Computed values

Crystal & Space group & Method & Remark & Highest phonon wavenumber at q = 0 (without LO–TO splitting) [cm-1] \\
\hline
Au3Cu7 & C2/m & EAM (force field) & without LO-TO splitting & 217 \\